Simulation summary

r2SCAN predicts that CsCdBr$_{2}$Cl [P4/mmm, #123] (remark: doubtful: the cell and its end members may not have kept one structure) has an enthalpy of mixing ΔH$_{mix}$ from the Pm$\bar{3}$m end members CsCdCl$_{3}$ and CsCdBr$_{3}$ of 4.622 meV atom⁻¹.